r²SCAN+rVV10 run on monoclinic P21/c phase of Hf0.5Zr0.5O2 with 12.5% substitutional W on the cation sublattice, compensated by vacancies on 6.25% of the same sublattice, σ = 0, single SQS configuration, Zr14Hf12W4O64 finished: effective coordination number of O = 3.0, mean bond length of O = 2.086 Å